Simulation summary

Q: What does r2SCAN+rVV10 give for IrCdNa₂Cl₈ (space group P2/m, no. 10)?
A: The maximum local spin magnetic moment μ_spin within a sphere is 0.48 μ_B.

Q: What does r2SCAN+U give for Li4CoF7 (space group Imm2)?
A: The maximum local spin magnetic moment μ_spin within a sphere is 3.19 μ_B.

Task: estimate the r2SCAN+rVV10 result for UKRb₂Te₄ (space group P2/m, no. 10).
Answer: maximum local spin magnetic moment μ_spin within a sphere 1.73 μ_B

Task: estimate the r2SCAN meta-GGA result for CdAuEu (space group Pnma, no. 62).
Answer: maximum local spin magnetic moment μ_spin within a sphere 6.84 μ_B and energy difference E_non-AM − EAM between the most stable non-altermagnetic and altermagnetic orders -8.0 meV per magnetic atom